First-principles data

compound  space group  case  functional  band gap calculated within the local density approximation [eV]
cubic scandium fluoride  -  compare: structure  LDA  6.36
Pt16Si7Zr6  Fm-3m  compare: mixture  LDA  0.00